Computed values

| formula | space group | case | functional | PBEsol+U+V band gap [eV] |
|---|---|---|---|---|
| La2CuFeO6 | R-3 | element: Cu | PBEsol+U+V (U and V by linear response) | 0.65 |
| copper palladium oxide (CuPdO$_{2}$) | Cmme, orthorhombic | element: Cu | PBEsol+U+V (U and V by linear response) | 2.52 |